First-principles data

Task: estimate the rev-vdW-DF2 result for formation of cyclo[C(CHCH)CHCHCHCHCH]* and H* from cyclo[C(CHCH2)CHCHCHCHCH]* on the Mo(321) facet (remark: this method missed its lab check).
Answer: E_a from the adsorbed reactant 0.84 eV and apparent activation barrier, referenced to the gas-phase reactant -3.08 eV

Task: estimate the r2SCAN+rVV10//rev-vdW-DF2 result for the reaction cyclo[CH(SiCl)CHCHCHCH]* → cyclo[CH(Si)CHCHCHCH]* + Cl* on Si-terminated TiSi(210) (axes b < c < a) (remark: the same calculation in rev-vdW-DF2 missed its lab check).
Answer: E_a from the adsorbed reactant 0.31 eV

Q: What does optB88-vdW//rev-vdW-DF2 give for the reaction Ru(dmbd)(CO)* → Ru(CO)* + dmbd* on Al-terminated RuAl(100) (dmbd: 2,3-dimethylbutadiene) (remark: the same calculation in rev-vdW-DF2 missed its lab check; a much lower path may exist; only an estimate, as no saddle converged)?
A: The E_a from the adsorbed reactant is 1.40 eV.

Task: estimate the optB88-vdW//rev-vdW-DF2 result for the step with initial state CO* and final state C* + O* on Co (0001) (remark: the same calculation in rev-vdW-DF2 missed its lab check).
Answer: E_a from the adsorbed reactant 2.31 eV and apparent activation barrier, referenced to the gas-phase reactant 0.60 eV

Task: estimate the optB88-vdW//rev-vdW-DF2 result for CH4(a) → CH3(a) + H(a) on IrAl(110)-Al/Ir (remark: the same calculation in rev-vdW-DF2 missed its lab check).
Answer: E_a from the adsorbed reactant 0.77 eV and apparent activation barrier, referenced to the gas-phase reactant 0.61 eV

Task: estimate the optB88-vdW//rev-vdW-DF2 result for CH2CC(a) → CHCC(a) + H(a) on NiAl(110)-Al/Ni (remark: the same calculation in rev-vdW-DF2 missed its lab check).
Answer: E_a from the adsorbed reactant 1.30 eV

Task: estimate the r2SCAN+rVV10//rev-vdW-DF2 result for the reaction IrO(hfac)* → Ir(hfac)* + O* on Ir(211) (hfac: hexafluoroacetylacetonate) (remark: the same calculation in rev-vdW-DF2 missed its lab check).
Answer: E_a from the adsorbed reactant 0.64 eV

Task: estimate the r2SCAN+rVV10//rev-vdW-DF2 result for the formation of SiIN(C(CH3)(NCH(CH3)2))(CH(CH3)2)* and I* from SiI2N(C(CH3)(NCH(CH3)2))(CH(CH3)2)* on the NiSi2(111) surface terminated by Si atoms (remark: the same calculation in rev-vdW-DF2 missed its lab check).
Answer: E_a from the adsorbed reactant 0.43 eV

Task: estimate the RPBE//rev-vdW-DF2 result for the reaction CH3C(C)C(C)CH3* → CH3C(C)C(C)CH2* + H* on Ru(0001).
Answer: E_a from the adsorbed reactant 0.99 eV

Task: estimate the RPBE//rev-vdW-DF2 result for the dissociation of adsorbed MoOCl2 into adsorbed MoCl2 and O on Mo/Si-terminated tetragonal MoSi2(110).
Answer: E_a from the adsorbed reactant 0.67 eV

Task: estimate the r2SCAN+rVV10//rev-vdW-DF2 result for Ti(NH)Br4(a) → Ti(NH)Br3(a) + Br(a) on TiN(100)-N/Ti (remark: the same calculation in rev-vdW-DF2 missed its lab check).
Answer: E_a from the adsorbed reactant 0.39 eV

Task: estimate the rev-vdW-DF2 result for the reaction CCHCHCHCC* → CCHCHCHC* + C* on Rh(211) (remark: this method missed its lab check).
Answer: E_a from the adsorbed reactant 1.23 eV

Q: What does optB88-vdW//rev-vdW-DF2 give for CHC(O)O(a) → CHCO(a) + O(a) on the Cu(111) facet (remark: the same calculation in rev-vdW-DF2 missed its lab check)?
A: The E_a from the adsorbed reactant is 0.36 eV.

Q: What does RPBE//rev-vdW-DF2 give for dissociation of adsorbed TiF4 into TiF3* and F* on Al-terminated Al3Ti(110)?
A: The E_a from the adsorbed reactant is 0.93 eV and the apparent activation barrier, referenced to the gas-phase reactant is -0.31 eV.

Task: estimate the r2SCAN+rVV10//rev-vdW-DF2 result for the reaction Sc(C2H5)Br2* → ScBr2* + C2H5* on Al/Sc-terminated Al3Sc(111) (remark: the same calculation in rev-vdW-DF2 missed its lab check).
Answer: E_a from the adsorbed reactant 0.58 eV

Q: What does rev-vdW-DF2 give for CH2C(a) → CH2(a) + C(a), Mo5Si3(110), Si termination (remark: this method missed its lab check; the barrier may be too low, as DFT didn't follow the whole path)?
A: The E_a from the adsorbed reactant is 1.65 eV.

Task: estimate the rev-vdW-DF2 result for the reaction CH3CHCH2* → CH3CCH2* + H* on Al-terminated γ-TiAl(110) (remark: this method missed its lab check).
Answer: E_a from the adsorbed reactant 0.45 eV and apparent activation barrier, referenced to the gas-phase reactant 0.05 eV

Task: estimate the optB88-vdW//rev-vdW-DF2 result for the reaction AlCl* → Al* + Cl* on Al-terminated θ-CuAl2(001) (remark: the same calculation in rev-vdW-DF2 missed its lab check).
Answer: E_a from the adsorbed reactant 0.11 eV and apparent activation barrier, referenced to the gas-phase reactant -1.53 eV

Task: estimate the RPBE//rev-vdW-DF2 result for the reaction CHNH2* → CHNH* + H* on Si-terminated C54-TiSi2(111).
Answer: E_a from the adsorbed reactant 1.12 eV

Q: What does rev-vdW-DF2 give for the reaction CH2OH* → CH2* + OH* on Si-terminated MnP-type RhSi(011) (axes b < a < c) (remark: this method missed its lab check)?
A: The E_a from the adsorbed reactant is 0.40 eV.

Task: estimate the RPBE//rev-vdW-DF2 result for the dissociation of adsorbed CH2NH to adsorbed CH2 and NH on N-terminated ε-TaN(10-11).
Answer: E_a from the adsorbed reactant 1.42 eV and apparent activation barrier, referenced to the gas-phase reactant -1.02 eV

Q: What does r2SCAN+rVV10//rev-vdW-DF2 give for CH2NHCHC(a) → CHNHCHC(a) + H(a) on the Ni(111) facet (remark: the same calculation in rev-vdW-DF2 missed its lab check)?
A: The E_a from the adsorbed reactant is 0.44 eV.

Task: estimate the optB88-vdW//rev-vdW-DF2 result for the reaction NiCp(NO)* → Ni(NO)* + (Cp)* on Ni/Si-terminated NiSi(111) (remark: the same calculation in rev-vdW-DF2 missed its lab check; DFT didn't follow the whole path).
Answer: E_a from the adsorbed reactant 1.18 eV and apparent activation barrier, referenced to the gas-phase reactant -1.68 eV

Task: estimate the RPBE//rev-vdW-DF2 result for the reaction Mo(NH2)(Cp)* → Mo(Cp)* + NH2* on Mo/N-terminated β-Mo2N(001).
Answer: E_a from the adsorbed reactant 0.97 eV